When the reaction [CHO2]* + HfCl4 → Cl* + [CHO2]HfCl3 at a full inhibitor layer of HCOOH (bound by HCOOH + OH* → CHO2* + H2O; 4.1 per nm²), less one molecule per cell, on a-SiO₂ with a surface OH coverage of 4.1 per nm² (1.45 nm² periodic slab, gas held at 10 Pa) is calculated with transition-state theory on ωB97M-V//r2SCAN+rVV10 (remark: not checked against measurements; an unconfirmed saddle; one patch of a glass that a learned potential made; the slab has a lower form; with estimated vibrations), the log10 of net reaction events per site per second at 150 °C, disregarding competing reactions is 2.1, the log10 of net reaction events per site per second at 250 °C, disregarding competing reactions is 3.3 and the log10 of net reaction events per site per second at 350 °C, disregarding competing reactions is 2.9.